Formula & Space group & System & Functional & Result \\
\hline
MnAu5 & Pmmn & spins alternating (010) planes & r2SCAN & cell volume per atom 17.2 Å³ per atom \\
KLiMnO2 & C2/m & spins ferromagnetic & TASK & net spin moment 1.00 μB per atom \\
Ag9Pt & Pmmm & - & PBEsol & lowest optical phonon frequency at Γ (imaginary shown as negative) 29.07 cm-1 \\
KH2PO3Te & Cm & - & r2SCAN & formation enthalpy -1.50 eV per atom \\
AuAg2SnBi & P3m1 & - & r2SCAN & ρ 10.10 g/cm³; nearest-neighbor distance averaged over all atoms 2.834 Å; cell length a 4.211 Å; unit-cell edge length c 7.925 Å; average distance from the Ag site to the atoms in its nearest-neighbour shell 2.826 Å \\
Pd3Cu2AgIn2 & R3m & - & SevenNet-0 (machine-learned potential) & formation enthalpy -0.28 eV per atom \\
boron subarsenide (B6As) & - & +2.25% shear strain between [0001] and [11-20] & PBEsol & nearest-neighbor distance averaged over all atoms 1.778 Å; d_min(B–first shell) 1.720 Å; d_max from B to its first coordination shell 2.003 Å \\
Co2Cu5Al & R-3m & - & SOGGA & density of states within about 0.2 eV of the Fermi energy 0.635 states/eV per atom; spin polarisation of the electronic states near the Fermi level -45.40 %; largest single-site spin moment (m_max) 1.556 μ_B \\